HISS run on N_O near the a-HfO2/a-In3GaZn2O8 interface, 2.6 Å into the amorphous In3GaZn2O8 from interface 1, at a site bonded to 3 In + 1 Zn, Fermi level at the VBM of amorphous In3GaZn2O8, against N2 molecules and O2 molecules (remark: one site in one model; not checked against measurements) finished: defect formation energy in charge state 0 = 5.24 eV, defect formation energy in charge state -1 = 7.08 eV
HISS run on α-quartz SiO2 (space group P3_221), oxygen-site sulfur neighboring silicon-site tin, net spin 0 μB at charge 0 and 1 μB at charge -1 (remark: this method missed its lab check) finished: (-1/0) defect level above the top of the valence band = 6.99 eV, (-1/0) defect level below the bottom of the conduction band = 1.99 eV
LAK on r²SCAN geometries run on amorphous 2:3:1 indium-gallium-zinc oxide, Ga atom (with a share of the trapped electrons; neighbours O at 1.89, 1.91 and 2.04 Å; nearest metal Zn at 2.62 Å; 1.51 Å from the defect) at an O vacancy (charge 0; the missing O was bonded to 2 Ga and 1 Zn; nearest metals Ga at 1.5 Å, Zn at 1.8 Å, In at 2.5 Å, Ga at 3.0 Å and Zn at 3.2 Å) (remark: such values missed their lab check; a learned potential made the glass; the sign means little, as η is near 1) finished: ⁷¹Ga NMR quadrupolar coupling parameter C_Q = -26.0 MHz, asymmetry ηQ of the quadrupole coupling tensor = 0.89
HSE06 ΔSCF on r²SCAN+rVV10 geometries run on germanium (100) surface in the 2×1 reconstruction with one hydrogen atom bonded to each dimer atom, C atom (in CH3; bonded to 3 H, and to Ge of the surface) of reacted GaMe3 (split into C2H6Ga (on Ge) and CH3 (on Ge)), coverage 0.78 per nm² (remark: its lab check passed, but had no case like this; other products may be lower) finished: C 1s core ionization energy (relative to the vacuum level of the surface with no adsorbate, calibrated using one experimental peak) = 289.04 eV
DD-RSH-CAM run on orthorhombic Sb2Se3 (space group Pnma), Be on Sb's site, on the 4c site with 6 Se neighbours at a mean 2.95 Å finished: nearest-neighbour distance dNN of Be (neighbour: Se), charge +1 = 2.21 angstrom, beryllium displacement from the lattice site in the +1 charge state = 0.82 angstrom, nearest-neighbour distance dNN of Be (neighbour: Se), charge -1 = 2.14 angstrom, beryllium displacement from the lattice site in the -1 charge state = 1.21 angstrom
r²SCAN ΔSCF on r²SCAN+rVV10 geometries run on bare α-Al2O3(1-102), surface Al atom (bonded to 5 O, and to S of the adsorbate; 0.2 Å below the adsorbate-free surface's top heavy atom) beside intact adsorbed EtSH, coverage 0.82 per nm² (remark: its lab check passed, but had no case like this; its calibration, in a metal, may not carry over; at best metastable, as a reacted form is lower) finished: Al 2p3/2 core ionization energy (relative to the vacuum level of the surface with no adsorbate, calibrated using one experimental peak) = 79.15 eV
r2SCAN run on Zn substituting for Al at the Σ3 (111)[1-10] symmetric tilt grain boundary in CsCl-type NiAl, 3.52 solute atoms per nm² (remark: the solute's site lies off the boundary plane) finished: minimum Zn–Ni separation = 2.36 angstrom, minimum Zn–Al separation = 2.81 angstrom, Bader charge of the Zn solute = 0.14 e, dilation normal to the GB plane relative to the clean GB = -0.01 angstrom
HSE06-D3(BJ)//r²SCAN+rVV10 run on fluorinated ZnO(10-10) in the wurtzite structure, 11.9×10¹⁴ F/cm², reaction Zn(acnac)* + F* + Hacnac(g) → Zn(acnac)2* + HF(g) (acnac = 4-iminopent-2-en-2-olate) at a top Zn atom (originally bonded to 4 F and 1 O), 1.34 nm² cell (remark: not checked against measurements; the surface is metastable, as it has a lower form) finished: ligand-uptake reaction energy = -0.74 eV
HSE06 on r²SCAN geometries run on amorphous 2:1:3 indium-gallium-zinc oxide, In atom (bonded to 6 O; 3.93 Å from the defect) at interstitial H (charge -1; as H on metal; nearest metals Zn at 1.7 Å, In at 1.9 Å, Zn at 2.9 Å, Zn at 3.4 Å and Ga at 3.5 Å) (remark: such values missed their lab check, which had only other elements; a learned potential made the glass; usually not the lowest form at this charge; includes a lasting rearrangement of the glass) finished: nuclear quadrupole interaction constant C_Q(¹¹⁵In) = 209 MHz
PW6B95-D3(BJ)//ωB97X-D3(BJ) run on product complex of the gas-phase protolysis NiCp(NO) + HI → NiI(NO) + CpH, singlet (remark: not checked against measurements; spin-contaminated) finished: enthalpy relative to the separated reactants at 298 K = -26.5 kJ mol⁻¹
PBEsol run on 2H-MoS2, sulfur-site selenium neighboring hydrogen in an interstitial position, 2H polytype, at the measured lattice, charge -1, Cs symmetry, local vibrational mode: the 3rd highest of 3, a bend or wag of H across its bond to S finished: ν_harm = 604 cm-1
HSE06 run on missing N atom near the interface of a Si3N4 film on Si(111), 4.5 Å into the amorphous Si3N4 from interface 1, at a site bonded to 3 Si (remark: one site in one model; this method missed its lab check) finished: disproportionation energy U_eff for 2 D^q → D^(q+1) + D^(q−1), q = 0 = -0.91 eV